MgTi2Cu2P4 (space group P-3m1)
functional: DFT-r2SCAN
bulk modulus B$_{0}$: 118 GPa

CdTiO3 (space group Pna21)
functional: DFT-r2SCAN
bulk modulus B$_{0}$: 169 GPa
measured: CdTiO3 (perovskite, Pnma): bulk modulus 212 GPa (isotropic aggregate)

Ir$_{5}$VP (space group #123)
functional: DFT-r2SCAN
bulk modulus B$_{0}$: 319 GPa

AlMn$_{6}$V$_{3}$Si$_{2}$ (space group #71)
functional: DFT-r2SCAN
bulk modulus B$_{0}$: 111 GPa